Task: estimate the r2SCAN result for Pb3Si3N8 (P-6) (-1.6% biaxial strain in the (0001) plane).
Answer: energy relative to the unstrained cell 6.162 meV/atom and mean in-plane stress, positive in tension -4.239 GPa

Task: estimate the HSE06 result for rhombohedral FeCuO3 (R-3) (remark: doubtful).
Answer: calculated smallest direct gap 0.569 eV and largest spin moment on one atom 3.701 μB